DFT results

BEEF-vdW on rev-vdW-DF2 geometries gives an ordered monolayer of the sulfonic acid C12H26O3S (R-SO3H → RSO3* + ½ H2, R = dodecyl) on pristine (111) facet of Cu (5.21 molecules per nm², 2 per cell) (remark: this kind of calculation missed its lab check; such changes were mostly too negative) a change in work function after coating (Δφ) of -0.37 eV.